{"formula": "β-gallium(III) oxide", "sg": "#12", "case": "(Fe_Ga–Zn_Ga) defect complex, charge 0, spin 2, on the Ga site with 4 O at a mean 1.84 Å and the Ga site with 6 O at a mean 2.00 Å, about C1 symmetry, nucleus: Fe with 6 O at 1.75 to 2.13 Å, part of the defect and with the most spin", "xc": "r2SCAN on HSE06 geometries", "spin-up minus spin-down electron count in the atom's Voronoi cell [electrons]": 3.399}
{"formula": "Au/Ta(110) (single adatom, 1.5% biaxial tensile strain)", "xc": "transition-state theory on PBEsol with r2SCAN+rVV10's prefactor", "remark": "not checked against measurements", "hopping rate per path in the easiest direction at 25 °C [s⁻¹]": 61000, "hopping rate per path in the easiest direction at 100 °C [s⁻¹]": 1.6e+06, "hopping rate per path in the easiest direction at 250 °C [s⁻¹]": 6.7e+07, "hopping rate per path in the easiest direction at 400 °C [s⁻¹]": 5.3e+08}